* orthorhombic PtLa2Ge3 (Fmmm, #69): r²SCAN absorption of a small sphere in water (400 to 700 nm) 13 μm²/μm³, absorption of a small sphere in water (700 to 1350 nm) 5.8 μm²/μm³